We ran r²SCAN+rVV10 on ScZrBi2 (Pnnm) and found that its D_calc is 8.49 g cm⁻³, its decomposition energy (negative if stable) is 32 meV/atom, its E_coh per atom is 4.48 eV/atom and its DOS at E_F is 0.50 per eV per atom.

We ran r²SCAN on CoAlSi (Pnma) and found that its D_calc is 4.65 g cm⁻³, its decomposition energy (negative if stable) is 119 meV/atom, its E_coh per atom is 4.64 eV/atom and its DOS at E_F is 0.61 per eV per atom.

We ran r²SCAN on GaPt2Si3 (R3m) and found that its D_calc is 9.29 g cm⁻³, its decomposition energy (negative if stable) is 1 meV/atom, its E_coh per atom is 5.22 eV/atom and its DOS at E_F is 0.17 per eV per atom.

When BeSi2B2 (P63mc) is calculated with r²SCAN, the D_calc is 2.71 g cm⁻³, the decomposition energy (negative if stable) is 51 meV/atom and the E_coh per atom is 5.12 eV/atom.

We ran r²SCAN on Al2Ir3Ru2ZrHf2LiSi (Imm2) and found that its D_calc is 12.02 g cm⁻³, its decomposition energy (negative if stable) is 73 meV/atom and its E_coh per atom is 6.41 eV/atom.

We ran r²SCAN on CaAg3Nb11O30 (R3) and found that its D_calc is 5.56 g cm⁻³, its decomposition energy (negative if stable) is 25 meV/atom and its E_coh per atom is 6.35 eV/atom.

We ran r²SCAN on Pt8PTe7 (Cm) and found that its D_calc is 11.03 g cm⁻³, its decomposition energy (negative if stable) is 45 meV/atom, its E_coh per atom is 4.42 eV/atom and its DOS at E_F is 0.41 per eV per atom.

When Zr7RhInAl (P4/mmm) is calculated with GGA-PBEsol, the D_calc is 7.29 g cm⁻³, the decomposition energy (negative if stable) is 25 meV/atom and the DOS at E_F is 0.78 per eV per atom.

We ran r²SCAN on Bi8Ni6Sc6Y3CaK3Se3 (P3m1) and found that its D_calc is 6.16 g cm⁻³, its decomposition energy (negative if stable) is 65 meV/atom, its E_coh per atom is 4.13 eV/atom and its DOS at E_F is 0.14 per eV per atom.

We ran r²SCAN+rVV10 on Tl2CuVSe4 (Fddd) and found that its D_calc is 6.61 g cm⁻³, its decomposition energy (negative if stable) is 5 meV/atom and its E_coh per atom is 3.67 eV/atom.

We ran r²SCAN on In3Zn3N4 (R3m) and found that its D_calc is 6.10 g cm⁻³, its E_coh per atom is 3.08 eV/atom and its DOS at E_F is 0.01 per eV per atom.

When PtInSn (P4/mbm) is calculated with r²SCAN, the D_calc is 11.54 g cm⁻³, the decomposition energy (negative if stable) is 162 meV/atom, the E_coh per atom is 4.18 eV/atom and the DOS at E_F is 0.34 per eV per atom.

We ran r²SCAN on Ta2In2C (P63/mmc) and found that its D_calc is 11.48 g cm⁻³, its E_coh per atom is 6.04 eV/atom and its DOS at E_F is 0.39 per eV per atom.

When Sc6Hf4C8Bi (P2/m) is calculated with r²SCAN, the D_calc is 7.67 g cm⁻³, the decomposition energy (negative if stable) is 35 meV/atom, the E_coh per atom is 6.76 eV/atom and the DOS at E_F is 0.18 per eV per atom.

When Zr3Os2Hg2 (I4/mmm) is calculated with r²SCAN, the D_calc is 12.87 g cm⁻³, the decomposition energy (negative if stable) is 32 meV/atom, the E_coh per atom is 5.29 eV/atom and the DOS at E_F is 0.53 per eV per atom.

We ran r²SCAN on Al2SmLaO6 (Pmn21) and found that its D_calc is 6.83 g cm⁻³.

We ran r²SCAN on AlOsRuTi (F-43m) and found that its D_calc is 10.87 g cm⁻³, its E_coh per atom is 6.42 eV/atom and its DOS at E_F is 0.786 per eV per atom.

When Co16Nb15TiGe12Si4 (R3m) is calculated with r²SCAN, the D_calc is 7.76 g cm⁻³, the decomposition energy (negative if stable) is 27 meV/atom, the E_coh per atom is 5.58 eV/atom and the DOS at E_F is 0.33 per eV per atom.

We ran r²SCAN+rVV10 on Cs2Be17FeHf18Te18 (C2) and found that its D_calc is 7.11 g cm⁻³, its decomposition energy (negative if stable) is 38 meV/atom, its E_coh per atom is 4.90 eV/atom and its DOS at E_F is 0.25 per eV per atom.

When Cs3Ti8O16 (C2/m) is calculated with r²SCAN, the D_calc is 4.27 g cm⁻³, the decomposition energy (negative if stable) is 28 meV/atom, the E_coh per atom is 6.21 eV/atom and the DOS at E_F is 0.30 per eV per atom.

We ran r²SCAN+rVV10 on wurtzite AlSb (P63mc) and found that its D_calc is 4.23 g cm⁻³ and its E_coh per atom is 3.50 eV/atom. Experiment gives AlSb (F-43m) a cohesive energy of 160 kcal/mol, or 3.47 eV per atom. Experiment gives AlSb (cubic, F-43m) a density of 4.26 g/cm³ (298 K).

We ran r²SCAN+rVV10 on ScHo3Li4Te8 (R-3m) and found that its D_calc is 6.01 g cm⁻³ and its decomposition energy (negative if stable) is 8 meV/atom.

When La13Cs11N2Se3S20 (Pm) is calculated with r²SCAN, the D_calc is 4.45 g cm⁻³, the decomposition energy (negative if stable) is 35 meV/atom and the E_coh per atom is 4.84 eV/atom.

When AlHg3AsSF4 (P3m1) is calculated with r²SCAN+rVV10, the D_calc is 7.19 g cm⁻³, the decomposition energy (negative if stable) is 52 meV/atom and the E_coh per atom is 3.43 eV/atom.